DFT results

simple cubic BaBiO₃ by r2SCAN -> Ba 5p orbital occupancy per atom 5.9, mean energy of the filled barium 5p states measured from the Fermi level -12.98 eV, Bi 6s orbital occupancy per atom 1.3, mean energy of the filled bismuth 6s states measured from the Fermi level -9.01 eV, Bi 6p orbital occupancy per atom 1.2, mean energy of the filled bismuth 6p states measured from the Fermi level -5.34 eV
triclinic C₁₀H₁₀N₂O₈S₂Zn [P1̄] by r²SCAN+rVV10 -> N 2p orbital occupancy per atom 3.4, occupied N 2p band centre relative to the VBM -6.31 eV, H 1s orbital occupancy per atom 0.6, occupied H 1s band centre relative to the VBM -6.07 eV, Zn 3d orbital occupancy per atom 9.9, occupied Zn 3d band centre relative to the VBM -3.97 eV
orthorhombic ZnO [Pbca] by r2SCAN -> Zn 3d orbital occupancy per atom 9.9, occupied Zn 3d band centre relative to the VBM -4.65 eV, O 2p orbital occupancy per atom 5.4, occupied O 2p band centre relative to the VBM -3.11 eV
tetragonal Ca₂Pd₃ZnSi₄ [P4̄m2] by r2SCAN -> Pd 4d orbital occupancy per atom 9.3, mean energy of the filled palladium 4d states measured from the Fermi level -4.14 eV, Zn 3d orbital occupancy per atom 9.9, mean energy of the filled zinc 3d states measured from the Fermi level -7.57 eV, Si 3p orbital occupancy per atom 3.2, mean energy of the filled silicon 3p states measured from the Fermi level -3.21 eV
tetragonal Y₂CoPt₃Si₄ [P4̄m2] by r2SCAN -> Y 4d orbital occupancy per atom 2.2, mean energy of the filled yttrium 4d states measured from the Fermi level -2.91 eV, Co 3d orbital occupancy per atom 7.9, mean energy of the filled cobalt 3d states measured from the Fermi level -2.04 eV, Pt 5d orbital occupancy per atom 8.9, mean energy of the filled platinum 5d states measured from the Fermi level -4.79 eV
tetragonal LaGdOs₂P₂O₂ [P4mm] by r2SCAN -> La 5d orbital occupancy per atom 1.4, mean energy of the filled lanthanum 5d states measured from the Fermi level -4.20 eV, La 4f orbital occupancy per atom 0.2, mean energy of the filled lanthanum 4f states measured from the Fermi level -3.22 eV, Gd 5d orbital occupancy per atom 1.4, mean energy of the filled gadolinium 5d states measured from the Fermi level -4.25 eV
orthorhombic ScPdZn₂ [Cmcm] by r2SCAN -> Sc 3d orbital occupancy per atom 2.0, mean energy of the filled scandium 3d states measured from the Fermi level -2.00 eV, Pd 4d orbital occupancy per atom 9.5, mean energy of the filled palladium 4d states measured from the Fermi level -3.61 eV, Zn 3d orbital occupancy per atom 10, mean energy of the filled zinc 3d states measured from the Fermi level -7.37 eV
rhombohedral La₄Ir₂Te [R3̄m] by r²SCAN+rVV10 -> La 5d orbital occupancy per atom 2.0, mean energy of the filled lanthanum 5d states measured from the Fermi level -2.42 eV, La 4f orbital occupancy per atom 0.2, mean energy of the filled lanthanum 4f states measured from the Fermi level -2.22 eV, Ir 5d orbital occupancy per atom 8.0, mean energy of the filled iridium 5d states measured from the Fermi level -2.58 eV
CaCuAl4 [Cmcm] by r2SCAN -> Cu 3d orbital occupancy per atom 9.7, mean energy of the filled copper 3d states measured from the Fermi level -4.36 eV, Al 3p orbital occupancy per atom 2.4, mean energy of the filled aluminum 3p states measured from the Fermi level -3.38 eV
orthorhombic In₃Ga₉Sn₂ [Immm] by r2SCAN -> Ga 4p orbital occupancy per atom 1.9, mean energy of the filled gallium 4p states measured from the Fermi level -3.98 eV, Sn 5s orbital occupancy per atom 1.4, mean energy of the filled tin 5s states measured from the Fermi level -6.58 eV, Sn 5p orbital occupancy per atom 2.2, mean energy of the filled tin 5p states measured from the Fermi level -3.63 eV
tetragonal Mn₄Pt₁₅Zn [P4/mmm] by r2SCAN -> Mn 3d orbital occupancy per atom 5.5, mean energy of the filled manganese 3d states measured from the Fermi level -2.86 eV, Pt 5d orbital occupancy per atom 9.0, mean energy of the filled platinum 5d states measured from the Fermi level -3.45 eV, Zn 3d orbital occupancy per atom 10, mean energy of the filled zinc 3d states measured from the Fermi level -7.15 eV
trigonal SrTaSbO₆ [P3̄1c] by r2SCAN -> O 2p orbital occupancy per atom 5.0, occupied O 2p band centre relative to the VBM -1.72 eV
monoclinic ZnGa₂TeO₆ [C2/c] by r2SCAN -> Te 5s orbital occupancy per atom 1.5, occupied Te 5s band centre relative to the VBM -8.48 eV, Te 5p orbital occupancy per atom 1.8, occupied Te 5p band centre relative to the VBM -4.85 eV, O 2p orbital occupancy per atom 5.0, occupied O 2p band centre relative to the VBM -3.09 eV
tetragonal Au₅ZnBi [P4/mmm] by r2SCAN -> Bi 6p orbital occupancy per atom 3.3, mean energy of the filled bismuth 6p states measured from the Fermi level -3.24 eV
tetragonal Sr₂PtCu₃As₄ [P4̄m2] by r2SCAN -> As 4p orbital occupancy per atom 4.1, mean energy of the filled arsenic 4p states measured from the Fermi level -3.68 eV
monoclinic Ca₂CoSbO₆ [P2₁/c] by r²SCAN+U -> O 2p orbital occupancy per atom 5.2, occupied O 2p band centre relative to the VBM -2.13 eV
tetragonal Sr₂ZrTiO₆ [P4mm] by r2SCAN -> Zr 4d orbital occupancy per atom 1.8, occupied Zr 4d band centre relative to the VBM -3.13 eV, Ti 3d orbital occupancy per atom 2.0, occupied Ti 3d band centre relative to the VBM -3.11 eV, O 2p orbital occupancy per atom 5.1, occupied O 2p band centre relative to the VBM -2.05 eV
Mg3TiNi2 [Fd-3m] by r2SCAN -> Ti 3d orbital occupancy per atom 3.2, mean energy of the filled titanium 3d states measured from the Fermi level -1.93 eV, Ni 3d orbital occupancy per atom 8.9, mean energy of the filled nickel 3d states measured from the Fermi level -2.04 eV
tetragonal Ga₂MoO₆ [P4₂/mnm] by r2SCAN -> O 2p orbital occupancy per atom 4.8, occupied O 2p band centre relative to the VBM -2.87 eV
monoclinic C₁₀H₈Cl₄O₆Pb [C2/c] by r²SCAN+rVV10 -> Pb 6s orbital occupancy per atom 1.9, occupied Pb 6s band centre relative to the VBM -4.96 eV, Pb 6p orbital occupancy per atom 0.9, occupied Pb 6p band centre relative to the VBM -3.46 eV, H 1s orbital occupancy per atom 0.7, occupied H 1s band centre relative to the VBM -5.89 eV
orthorhombic LaCoGa₄ [Pmma] by r2SCAN -> Ga 4s orbital occupancy per atom 1.1, mean energy of the filled gallium 4s states measured from the Fermi level -6.67 eV, Ga 4p orbital occupancy per atom 2.0, mean energy of the filled gallium 4p states measured from the Fermi level -3.75 eV
orthorhombic MnFe₄Si₃ [Amm2] by r2SCAN -> Mn 3d orbital occupancy per atom 5.8, mean energy of the filled manganese 3d states measured from the Fermi level -2.73 eV, Fe 3d orbital occupancy per atom 6.9, mean energy of the filled iron 3d states measured from the Fermi level -2.58 eV, Si 3p orbital occupancy per atom 3.1, mean energy of the filled silicon 3p states measured from the Fermi level -4.78 eV
TaPd9Sn2 [P4/mmm] by r2SCAN -> Ta 5d orbital occupancy per atom 3.6, mean energy of the filled tantalum 5d states measured from the Fermi level -3.91 eV, Pd 4d orbital occupancy per atom 9.3, mean energy of the filled palladium 4d states measured from the Fermi level -3.50 eV, Sn 5s orbital occupancy per atom 1.4, mean energy of the filled tin 5s states measured from the Fermi level -8.07 eV
PtC10N2H10Cl2 [P-1] by r²SCAN+rVV10 -> N 2p orbital occupancy per atom 3.5, occupied N 2p band centre relative to the VBM -5.97 eV, H 1s orbital occupancy per atom 0.7, occupied H 1s band centre relative to the VBM -6.41 eV, Pt 5d orbital occupancy per atom 8.5, occupied Pt 5d band centre relative to the VBM -1.64 eV